First-principles data

With r²SCANh, we obtain for La7 O48 Ru1 Sb8 Ti8 (space group P312, No. 149) a volume of 13.2 Å³/atom.
Calculations on Ge1 La5 Te4 (space group I4/m, No. 87) with r²SCAN+rVV10 yield a volume of 33.2 Å³/atom.